Calculated properties

Task: estimate the RPBE//rev-vdW-DF2 result for the step MoO2Cl2* + Si* → MoO2Cl* + SiCl* on Mo(110) with a preadsorbed Si coverage of 16.9 nm⁻² (supercell area of 1.12 nm²) (remark: the surface itself rearranges).
Answer: reverse activation barrier from the separately adsorbed products 1.76 eV